Simulation summary

SrZrxHf1−xO3 (x = 0.25) (No. 62), statistically disordered mixed crystal | DFT (r2SCAN) | enthalpy of mixing 0.2 meV/atom | alloy interaction parameter 0.005 eV per shared site | ρ_calc 7.08 g/cm^3 | relative volume deviation from Vegard's law 0.0 %
AlP1−xAsx (x = 0.631) (No. 216), statistically disordered mixed crystal | DFT (r2SCAN) | enthalpy of mixing 4.7 meV/atom | alloy interaction parameter 0.040 eV per shared site | ρ_calc 3.24 g/cm^3 | relative volume deviation from Vegard's law -0.1 %
Ti3Al0.5In0.5C (No. 221), statistically disordered mixed crystal | DFT (r2SCAN) | enthalpy of mixing -2.3 meV/atom | alloy interaction parameter -0.046 eV per shared site | ρ_calc 5.08 g/cm^3 | relative volume deviation from Vegard's law 0.0 %
ZnSn(As1−xPx)2 (x = 0.896) (No. 122), statistically disordered mixed crystal | r²SCAN+rVV10 | enthalpy of mixing 1.5 meV/atom | alloy interaction parameter 0.033 eV per shared site | ρ_calc 4.68 g/cm^3 | relative volume deviation from Vegard's law 0.0 %